wurtzite-type ZnO containing 4.17 at.% substitutional selenium on an anion basis, zero stress, Zn48O46Se2 supercell, homogeneous polarization switching via the layered hexagonal phase | r2SCAN+rVV10 | average anion displacement during polarization switching, measured against the cations: 1.265 Å | anion effective charge Z_eff averaged over its displacement: -1.98 e
Al3Zr (I4/mmm), free-standing 1.15 nm diameter [100] nanowire, D023 structure, 24 atoms per repeat, as Al18Zr6, 300 K, current along the wire | PBEsol on rescaled r2SCAN geometries (remark: not checked against measurements; functionals differ widely on its moments) | ballistic Landauer conductance: 4.23 G₀ | ballistic conductance per unit area: 0.319 ×10¹⁵ S/m² | ballistic conductance per unit area relative to bulk: 0.723 | conductivity relative to bulk at the same constant relaxation time: 0.234
gas-phase reaction AlMe2(tBu) → AlMe2 + tBu | a collision-limit estimate on PBE0-D3(BJ) (remark: not checked against measurements) | upper bound on log10(k∞/s⁻¹) at 400 °C: -1.4
reaction [Sn(H2O)5]²⁺ + C2H8N2 ⇌ [Sn(C2H9N2)(OH)(H2O)3]²⁺ + H2O in aqueous solution, ligand, in any protonation state: ethylenediamine | r2SCAN-D4/SMD//B3LYP-D4 with no outer waters (remark: the same calculation in ωB97M-V/SMD missed its lab check; the method's mean absolute error on like measurements is 10.1 log units) | log₁₀ K_bind (25 °C): 12.7
MoP (P-6m2), Ir migration by the vacancy mechanism, on Mo's site, paired with a vacancy of Mo, rich limits set by the pure elements or spontaneous vacancies, ignoring other compounds | RPBE on r2SCAN geometries (remark: the same calculation in r2SCAN missed its lab check; a structure wasn't relaxed in its final electronic state; a saddle isn't fully relaxed; an upper bound; diffusion in real samples may be far faster) | Ea for diffusion, equilibrium cv, Mo-rich: 5.51 eV | Ea for diffusion, equilibrium cv, P-rich: 4.26 eV
reactant complex of the gas-phase oxidative addition MoHCp(CO)2 + HCl → MoH2CpCl(CO)2, spin multiplicity 1 | ωB97X-D3(BJ) | S_rel (298 K, 1 bar, separated reactants as zero): -132.1 J/(mol K) | q_Hirshfeld (first reactant fragment): -0.19 e
Sr/Ta-codoped ZrO2 in the antipolar Pbca phase, 6.25 cation% Sr and 12.5 cation% Ta, σ = 0, single SQS configuration, Zr26Ta4Sr2O64 | r2SCAN+rVV10 | effective CN of O: 3.3 | mean interatomic distance from O to its bonded neighbors: 2.133 Å
c-boron nitride, Mg–H defect pair (Mg_B–H_i), charge -1, spin 1/2, about C3v symmetry, nucleus: N with 4 B at 1.54 to 1.57 Å, 3.17 Å from the atom with the most spin, mean of 3 alike | r2SCAN on HSE06 geometries (remark: this charge is never the stable one; in a test radical the isotropic part was over 25% off the all-electron value) | ¹⁴N Fermi contact hyperfine constant: 6.28 MHz | dipolar hyperfine coupling T of ¹⁴N (A∥ = A_iso + 2T): 0.54 MHz
wurtzite gallium(III) nitride (P6_3mc), Ca–Fe defect pair (Ca_Ga–Fe_Ga), charge -1, spin 5/2, about Cs symmetry, nucleus: Fe with 4 N at 1.89 to 2.00 Å, part of the defect and with the most spin | DD-PBE0 on HSE06 geometries (remark: transition-metal guests' couplings missed their lab check; the orbital term is left out, and may be large) | A_iso(⁵⁷Fe): -14.3 MHz | iron-57 axial hyperfine constant (A∥ − A_iso)/2: -0.31 MHz
reaction Ti(cyclo[CCHCHCHCH])(Cp)* → Ti(Cp)* + cyclo[CCHCHCHCH]* on Si/Ti-terminated C54-TiSi2(131) (axes a < b < c) | harmonic transition-state theory on rev-vdW-DF2 (remark: this method missed its lab check on barriers; an adsorbate's ring lies on the surface, and has nearly left its metal; the saddle has no imaginary mode on a rigid slab) | log10 of the forward rate constant in s⁻¹ at 200 °C: 6.6 | log10 of the forward rate constant in s⁻¹ at 300 °C: 7.7 | log10 of the forward rate constant in s⁻¹ at 400 °C: 8.5
solid Sm(C5H4SiMe3)3 (C5H4SiMe3 has SMILES C[Si](C)(C)c1cc[cH-]c1), orthorhombic molecular crystal in Pbca with 8 formula units in the unit cell | rev-vdW-DF2 | density: 1.439 g/cm3 | minimum cell length: 8.211 Å | median(a, b, c): 21.922 Å | largest lattice constant: 28.841 Å
zinc-blende GaAs (F-43m), vanadium (V, which isn't a vacancy) on Ga's site, charge -1, spin 3/2, about C3v symmetry, nucleus: As with 4 Ga at 2.44 to 2.45 Å, 6.31 Å from the atom with the most spin, mean of 3 alike | PBEsol on HSE06 geometries (remark: the isotropic part lacks core polarization; in a test radical the isotropic part was over 25% off the all-electron value) | A_iso(⁷⁵As): 33.9 MHz | ⁷⁵As dipolar hyperfine coupling A_dip (A∥ = A_iso + 2A_dip): 0.80 MHz